| Compound | Symmetry | Case | Theory | Remark | Result |
|---|---|---|---|---|---|
| Ba1 Ni1 Si1 | No. 14 | - | r²SCAN | - | enthalpy of formation -0.52 eV per atom |
| ZrSnO3 | R-3 | - | r²SCAN | - | enthalpy of formation -2.67 eV per atom |
| Li8 Mg7 Ni1 O16 Rb8 | No. 8 | - | r²SCAN | the magnetic order is undecided | largest site-resolved magnetic moment 1.54 μ_B; volume magnetization μ0M 0.04 T; energy of the lowest non-ferromagnetic order relative to the ferromagnetic state 0.0 meV per magnetic atom |
| K2 Se2 Zn1 | No. 72 | - | r²SCAN | - | theoretical density 3.41 g cm⁻³; E_hull (compound itself excluded from the hull) -48 meV atom⁻¹; cohesive energy 2.88 eV per atom |
| Bi1 O6 Y3 | No. 148 | Ag(Bi) | the study of a defect (r2SCAN, against HSE06's band edges) | - | mid-gap defect formation energy in the most favourable chemical-potential limit -0.87 eV |
| N4 Nb2 Ti1 | No. 63 | - | r²SCAN | - | enthalpy of formation -1.26 eV per atom |
| Be7 Cd24 Se32 Zn1 | No. 215 | - | r2SCAN+rVV10 | - | enthalpy of formation -0.74 eV per atom |
| LaMg2Pd | Cmcm | - | r²SCAN | - | mean atomic volume 23.8 Å3/atom |
| Sc5HfN6 | C2/m | - | r²SCAN | - | K0 225 GPa |
| InHf6N4 | Cmcm | - | r²SCAN | - | mean atomic volume 14.2 Å3/atom |
| Al1 Pt4 Zn3 | No. 139 | - | r2SCAN+rVV10 | - | net spin moment 0.00 μ_B/atom |
| Bi12 Rh4 Sr1 | No. 204 | - | r2SCAN+rVV10 | - | K0 81 GPa |
| Nb3AlC2 | P63/mmc | - | r2SCAN+rVV10 | - | particle elongation (Gibbs–Wulff construction) 1.14; flatness of the equilibrium crystal shape 1; area fraction of the dominant facet family in the Wulff shape 41 %; Wulff-shape surface energy Σγ_hkl A_hkl/ΣA_hkl 2.63 J m-2; formation energy of a 5 nm nanoparticle -0.374 eV per atom; Wulff shape sphericity Ψ 0.93 |
| PbS | Cmcm | Pb vacancy | the study of a defect in HSE06 (with r2SCAN+rVV10's lattice and size correction) | - | HSE06 donor ionization energy 1.09 eV; EA − E_VBM of the defect (HSE06) 0.57 eV; HSE06-calculated depth ΔE of the deepest defect level from the closer of Ec and Ev 0.57 eV |
| Ga4 Ho1 Ni1 | No. 63 | without spin polarization | r²SCAN | - | enthalpy of formation -0.57 eV per atom |
| rock-salt LaSb | Fm-3m | - | r2SCAN+rVV10 | - | G-modulus 34 GPa; elastic modulus 84 GPa |
| Mg1 Ni4 O8 | No. 166 | - | HSE06, on the structure from r2SCAN+U, of the electrons alone, at long wavelengths | - | n_max − n_min 1.106; index of refraction (n) 2.570 |
| Ag2 K1 Nb1 Se4 | No. 40 | - | r2SCAN+rVV10 | - | theoretical density 4.75 g cm⁻³; E_hull (compound itself excluded from the hull) 21 meV atom⁻¹; cohesive energy 3.84 eV per atom |
| Cs6SeI4 | R-3c | (10-10) surface | r2SCAN+rVV10 | - | surface energy per unit area 0.19 J m-2 |
| K2 O3 Te1 | No. 147 | (11-22) face | r²SCAN | perhaps lowered by a distortion | surface energy per unit area 0.30 J m-2 |
| Mo2 O11 Ta2 | No. 166 | - | r2SCAN+D4 | - | particle elongation (Gibbs–Wulff construction) 1; flatness of the equilibrium crystal shape 3.57; area fraction of the dominant facet family in the Wulff shape 59 %; Wulff-shape surface energy Σγ_hkl A_hkl/ΣA_hkl 0.47 J m-2; formation energy of a 5 nm nanoparticle -2.505 eV per atom; Wulff shape sphericity Ψ 0.71 |
| C2 Hf1 Zr2 | No. 70 | (013) face | r²SCAN | - | surface energy per unit area 1.93 J m-2 |
| Cl32 Li24 Mn3 Sn1 | No. 139 | - | r2SCAN+U | the magnetic order is undecided | net spin moment 0.08 μ_B/atom |
| MgSc2S4 thiospinel | - | - | r²SCAN | - | net spin moment 0.00 μ_B/atom |
| Nb7 O32 P1 Si8 | No. 42 | - | r²SCAN | - | enthalpy of formation -2.70 eV per atom |
| Ni5P | C2/m | - | r²SCAN | - | calculated band gap Eg 0.00 eV |
| Au31 Cu1 S16 | No. 166 | - | B3LYP | - | net spin moment 0.00 μ_B/atom |
| Ho1 Ni4 Zn8 | No. 139 | (110) face, without spin polarization | r²SCAN | - | surface energy per unit area 1.49 J m-2 |
| MnCoAl5 | Cmcm | - | r²SCAN | - | largest site-resolved magnetic moment 2.47 μ_B; volume magnetization μ0M 0.00 T; abs(P(EF)) 0.00 %; energy of the lowest non-ferromagnetic order relative to the ferromagnetic state -14 meV per magnetic atom |
| As7 Cu20 O40 P1 | No. 1 | - | r2SCAN+U | - | largest site-resolved magnetic moment 0.71 μ_B; volume magnetization μ0M 0.00 T; energy of the lowest non-ferromagnetic order relative to the ferromagnetic state -9 meV per magnetic atom |
| Lu1 Rb1 S3 Zn1 | No. 63 | - | r2SCAN+rVV10 | - | mean atomic volume 24.4 Å3/atom |
| Lu2HgO4 | C2/m | - | r²SCAN | - | calculated band gap Eg 2.48 eV |